## stillwellite-type strontium boroarsenate, p-type transport
HSE06+SOC results
Seebeck coefficient at 300 K (doping 1e+18 per cm³): 691 μV/K
Seebeck coefficient at 300 K (doping 1e+19 per cm³): 492 μV/K
Seebeck coefficient at 300 K (doping 1e+20 per cm³): 294 μV/K
Seebeck coefficient at 300 K (doping 1e+21 per cm³): 87 μV/K

## cobalt palladium phosphide CoPdP (P4/nmm), p-type transport
r2SCAN+SOC results
remark: The undoped crystal's own electrons and holes change the coefficient by 10 μV/K or more up to 10²¹ per cm³ at 300 K, up to 10²¹ at 600 K and up to 10²¹ at 900 K, and the second set's often at heavier doping and lower temperature too. Those values, of which some even have their sign reversed, hang on the overlap, and on giving electrons and holes the same relaxation time. r2SCAN can close a real gap. HSE06 gives these bands no gap
Seebeck coefficient at 300 K (doping 1e+18 per cm³): -29 μV/K
Seebeck coefficient at 300 K (doping 1e+19 per cm³): -29 μV/K
Seebeck coefficient at 300 K (doping 1e+20 per cm³): -29 μV/K
Seebeck coefficient at 300 K (doping 1e+21 per cm³): -12 μV/K